Q: What does PET-OMAD-S (machine-learned potential) give for Zn2Au2MgBa (P-3m1)?
A: The lowest zone-centre optic mode frequency (negative when imaginary) is 51.67 cm-1.

Task: estimate the DFT (r2SCAN) result for iron substituting for aluminum (FeAl) in aluminum antimonide (1 out of 27).
Answer: computed E_gap (HOMO-LUMO) 0.307 eV

Q: What does TASK give for the ZrSbSe(100) surface (Immm) (film thickness 9.4 Å)?
A: The work function φ is 3.63 eV.

Q: What does DFT (r2SCAN) give for ordered Hf2Zr0.75Ti0.25N (C2/m)?
A: The mean atomic volume is 17.3 Å3/atom.

Task: estimate the DFT (LDA) result for a neutral interstitial carbon atom (C_i) in iron digermanide (P4_2/mnm) (Ge-rich limit, 24-atom supercell).
Answer: E_form 2.98 eV

Task: estimate the r²SCAN+D3(BJ) result for a neutral Zr interstitial in HfZr2TaSe8 (C2/m) (24-atom cell, from the pure elements).
Answer: E_form -1.89 eV

Task: estimate the hybrid DFT (HSE06) result for the ordered In0.5Ga0.5F3(11-20) surface (R-3) (film thickness 7.8 Å).
Answer: ionization potential 11.43 eV

Task: estimate the r²SCAN+D3(BJ)-ATM result for the AgYS2(100) surface (C2) (film thickness 16.6 Å).
Answer: electron affinity (EA) 4.44 eV